{"formula": "α-cristobalite SiO2(101) with 4.9 single silanols per nm²", "case": "C atom (in C5H5O3Ru; bonded to H, 2 C and Ru; one of 3 alike) of the adsorbed product of the step O-Ru(C5H5)* + O3 → O-Ru(C5H5O3)* (earlier: RuCp2 binds at O-H and loses Cp as CpH), coverage 0.61 per nm²", "xc": "r²SCAN ΔSCF on r²SCAN+rVV10 geometries", "remark": "its lab check passed, but had no case like this; the product may have lower forms", "core-level C 1s binding energy (from the vacuum level of the adsorbate-free surface, calibrated to one measured line) [eV]": 290.27}
{"formula": "amorphous Al2O3 with 7.2 OH per nm²", "case": "C atom (in C16H41N4Ta; bonded to 3 H and C; one of 9 alike) of reacted Ta(NtBu)(NEt2)3 (turned into C16H41N4Ta (with H2 from the slab, on O)), coverage 0.45 per nm²", "xc": "PBEsol ΔSCF on r²SCAN+rVV10 geometries", "remark": "its lab check passed, but had no case like this; one small patch, and a learned potential made the glass; the surface is metastable, as it has a lower form; other products may be lower", "core-level C 1s binding energy (from the vacuum level of the adsorbate-free surface, calibrated to one measured line) [eV]": 289.76}
{"formula": "bare, unpassivated (111) Cu2O", "case": "C atom (in C8H21N2Si; bonded to 3 H and C; one of 4 alike) of reacted SiH2(NEt2)2 (split into C8H21N2Si (on Cu and O) and H (on Cu)), areal coverage of 0.81 per square nanometer", "xc": "HSE06 ΔSCF on r²SCAN+rVV10 geometries", "remark": "its lab check passed, but had no case like this; another termination may be more stable; the surface is metastable, as it has a lower form; includes a rearrangement of the slab; other products may be lower", "core-level C 1s binding energy (from the vacuum level of the adsorbate-free surface, calibrated to one measured line) [eV]": 290.64}
{"formula": "fluorinated monoclinic ZrO2(001) surface with 7.5 bridging F atoms per nm²", "case": "C atom (in C3H9Si; bonded to 3 H and Si; C-Si 1.87 Å) of reacted SiMe3Cl (split into C3H9Si (on O) and Cl (on Zr)), areal coverage of 0.93 per square nanometer", "xc": "PBEsol ΔSCF on r²SCAN+rVV10 geometries", "remark": "its lab check passed, but had no case like this; other products may be lower", "core-level C 1s binding energy (from the vacuum level of the adsorbate-free surface, calibrated to one measured line) [eV]": 289.53}
{"formula": "Mo(110), with half a layer of O in threefold hollows (2×1)", "case": "C atom (in C4H9O; bonded to O and 3 C) of reacted Hf(OtBu)4 (split into C12H27HfO3 (on O) and C4H9O (on Mo)), coverage 0.55 per nm²", "xc": "RPBE ΔSCF on r²SCAN+rVV10 geometries", "remark": "its lab check passed, but had no case like this; other products may be lower", "core-level C 1s binding energy (from the Fermi level, calibrated to one measured line) [eV]": 286.02}
{"formula": "pristine W(110)", "case": "C atom (in C11H10Co2O5; bonded to O and Co, and to 4 W of the surface) of the adsorbed product of the step CCTBA → CO* + C11H10Co2O5* (CCTBA dissociates at its Co-C bond), areal coverage of 0.88 per square nanometer", "xc": "PBEsol ΔSCF on r²SCAN+rVV10 geometries", "remark": "its lab check passed, but had no case like this; the product may have lower forms", "core-level C 1s binding energy (from the Fermi level, calibrated to one measured line) [eV]": 284.77}
{"formula": "hydroxylated m-HfO2(-111) slab with 2.3 singly coordinated and 2.3 bridge-bonded OH groups per nm² of surface", "case": "C atom (in C4H12GaN2; bonded to 3 H and N; one of 4 alike) of the adsorbed product of the step O-H* + Ga(NMe2)3 → O-Ga(NMe2)2* + HNMe2, areal coverage of 0.76 per square nanometer", "xc": "HSE06 ΔSCF on r²SCAN+rVV10 geometries", "remark": "its lab check passed, but had no case like this; the product may have lower forms", "core-level C 1s binding energy (from the vacuum level of the adsorbate-free surface, calibrated to one measured line) [eV]": 290.54}
{"formula": "pristine Pt(111)", "case": "C atom (in C2H6N; bonded to 3 H and N; one of 2 alike) of the adsorbed product of the step SiMe3* → SiMe2* + Me* (earlier: SiMe3(NMe2) dissociates at its bond to NMe2), areal coverage of 0.94 per square nanometer", "xc": "r²SCAN ΔSCF on r²SCAN+rVV10 geometries", "remark": "its lab check passed, but had no case like this; the program warned about the relaxation's electronic state; the product may have lower forms", "core-level C 1s binding energy (from the Fermi level, calibrated to one measured line) [eV]": 284.84}
{"formula": "F/AlN(0001) at θ = 0.75 F per surface Al", "case": "C atom (bonded to 3 H and N; C-N 1.51 Å) of intact adsorbed SiMe3(NMe2), areal coverage of 1.00 per square nanometer", "xc": "PBEsol ΔSCF on r²SCAN+rVV10 geometries", "remark": "its lab check passed, but had no case like this; the slab has an unscreened polarization field; the slab's own field lowers the top's lines by roughly 0.55 eV against the substrate's; a bond of the surface opens", "core-level C 1s binding energy (from the vacuum level of the adsorbate-free surface, calibrated to one measured line) [eV]": 291.52}
{"formula": "bare β-Si3N4(10-10)", "case": "C atom (bonded to 3 H and C; C-C 1.52 Å) of intact adsorbed ZnEt2, coverage 0.76 per nm²", "xc": "r²SCAN ΔSCF on r²SCAN+rVV10 geometries", "remark": "its lab check passed, but had no case like this; at best metastable, as a reacted form is lower", "core-level C 1s binding energy (from the vacuum level of the adsorbate-free surface, calibrated to one measured line) [eV]": 289.93}
{"formula": "fluorinated anatase TiO2(101), with 5.2 terminal F and 5.2 bridging F per nm²", "case": "C atom (bonded to H, N and C; one of 2 alike) of intact adsorbed pyridine, coverage 0.86 per nm²", "xc": "r²SCAN ΔSCF on r²SCAN+rVV10 geometries", "remark": "its lab check passed, but had no case like this", "core-level C 1s binding energy (from the vacuum level of the adsorbate-free surface, calibrated to one measured line) [eV]": 292.14}
{"formula": "Cl/Si(111) (1 ML, one Cl on each top Si)", "case": "C atom (in C4H10AlO; bonded to 3 H and Al) of reacted AlMe2(OiPr) (split into C4H10AlClO (with Cl from the slab, with no bond to the surface) and CH3 (on Si)), areal coverage of 0.87 per square nanometer", "xc": "r²SCAN ΔSCF on r²SCAN+rVV10 geometries", "remark": "its lab check passed, but had no case like this; other products may be lower", "core-level C 1s binding energy (from the vacuum level of the adsorbate-free surface, calibrated to one measured line) [eV]": 288.90}
{"formula": "amorphous Ta2O5 with 4.7 OH per nm²", "case": "C atom (in C4H10Al; bonded to 2 H, C and Al; one of 2 alike) of the adsorbed product of the step O-H* + AlEt3 → O-AlEt2* + C2H6, coverage 0.79 per nm²", "xc": "PBEsol ΔSCF on r²SCAN+rVV10 geometries", "remark": "its lab check passed, but had no case like this; one small patch, and a learned potential made the glass; the surface is metastable, as it has a lower form; the product may have lower forms", "core-level C 1s binding energy (from the vacuum level of the adsorbate-free surface, calibrated to one measured line) [eV]": 287.58}
{"formula": "pristine Ta(110)", "case": "C atom (in C4O4W; bonded to O and W, and to 3 Ta of the surface; C-O 1.40 Å, C-W 2.26 Å, C-surface Ta 2.10 to 2.38 Å; one of 2 alike) of the adsorbed product of the step W(CO)5* → W(CO)4* + CO* (earlier: W(CO)6 dissociates at its bond to CO), areal coverage of 0.81 per square nanometer", "xc": "PBEsol ΔSCF on r²SCAN+rVV10 geometries", "remark": "its lab check passed, but had no case like this; the product may have lower forms", "core-level C 1s binding energy (from the Fermi level, calibrated to one measured line) [eV]": 284.67}
{"formula": "distorted, bare (100) slab of cubic TaN", "case": "C atom (bonded to 2 H and C, and to Ta of the surface; one of 2 alike) of intact adsorbed C2H4, areal coverage of 0.65 per square nanometer", "xc": "RPBE ΔSCF on r²SCAN+rVV10 geometries", "remark": "its lab check passed, but had no case like this; the thin slab distorts; the surface is metastable, as it has a lower form; the slab is probably too thin, so it may be 0.4 eV off", "core-level C 1s binding energy (from the Fermi level, calibrated to one measured line) [eV]": 283.21}
{"formula": "OH-covered β-Ga2O3(010) (terminal hydroxyl density 5.8 nm⁻², bridging hydroxyl density 5.8 nm⁻²)", "case": "C atom (bonded to H and 2 O) of intact adsorbed HCOOH, areal coverage of 0.73 per square nanometer", "xc": "r²SCAN ΔSCF on r²SCAN+rVV10 geometries", "remark": "its lab check passed, but had no case like this; partly dissociated, with a bond stretched by over 18%; at best metastable, as a reacted form is lower; less sure, as electrons probably drifted into a level that the hole pulls down", "core-level C 1s binding energy (from the vacuum level of the adsorbate-free surface, calibrated to one measured line) [eV]": 294.32}
{"formula": "bare Rh(111)", "case": "C atom (bonded to H and 2 C, and to Rh of the surface; one of 4 alike) of intact adsorbed CpH, coverage 1.01 per nm²", "xc": "PBEsol ΔSCF on r²SCAN+rVV10 geometries", "remark": "its lab check passed, but had no case like this", "core-level C 1s binding energy (from the Fermi level, calibrated to one measured line) [eV]": 283.85}
{"formula": "Ru(0001), with a quarter layer of O in hcp hollows (2×2)", "case": "C atom (bonded to H and 2 C, and to Ru of the surface; one of 2 alike) of intact adsorbed Pt(MeCp)Me3, coverage 0.99 per nm²", "xc": "RPBE ΔSCF on r²SCAN+rVV10 geometries", "remark": "its lab check passed, but had no case like this; partly dissociated, with a bond stretched by over 18%", "core-level C 1s binding energy (from the Fermi level, calibrated to one measured line) [eV]": 283.43}
{"formula": "4H-SiC (11-20), clean", "case": "C atom (in C5H7O2; bonded to H and 2 C, and to C of the surface) of reacted acetylacetone (enol) (split into C5H7O2 (on C and Si) and H (on C)), areal coverage of 0.93 per square nanometer", "xc": "r²SCAN ΔSCF on r²SCAN+rVV10 geometries", "remark": "other products may be lower", "core-level C 1s binding energy (from the vacuum level of the adsorbate-free surface, calibrated to one measured line) [eV]": 289.75, "core-level C 1s binding-energy shift (relative to the substrate's own line) [eV]": 1.94, "initial-state part of the C 1s shift (relative to the substrate's own line) [eV]": 1.13, "final-state (screening) part of the C 1s shift (relative to the substrate's own line) [eV]": 0.81}
{"formula": "clean Ge(100)-p(2×2) surface with asymmetric dimers", "case": "C atom (in C5H5; bonded to H and 2 C, and to Ge of the surface) of the adsorbed product of the step MgCp2 → Mg(C5H5)* + C5H5*, areal coverage of 0.78 per square nanometer", "xc": "HSE06 ΔSCF on r²SCAN+rVV10 geometries", "remark": "its lab check passed, but had no case like this; the product may have lower forms", "core-level C 1s binding energy (from the vacuum level of the adsorbate-free surface, calibrated to one measured line) [eV]": 289.41}
{"formula": "bare GaAs(110)", "case": "C atom (bonded to 2 H, C and Ga; C-C 1.53 Å, C-Ga 2.06 Å) of intact adsorbed GaEt3, coverage 0.74 per nm²", "xc": "r²SCAN ΔSCF on r²SCAN+rVV10 geometries", "remark": "its lab check passed, but had no case like this; at best metastable, as a reacted form is lower", "core-level C 1s binding energy (from the vacuum level of the adsorbate-free surface, calibrated to one measured line) [eV]": 288.37}
{"formula": "pristine Co(0001)", "case": "C atom (bonded to O and Co, and to 3 Co of the surface; one of 2 alike) of intact adsorbed CoCp(CO)2, areal coverage of 1.19 per square nanometer", "xc": "r²SCAN ΔSCF on r²SCAN+rVV10 geometries", "remark": "its lab check passed, but had no case like this", "core-level C 1s binding energy (from the Fermi level, calibrated to one measured line) [eV]": 285.38}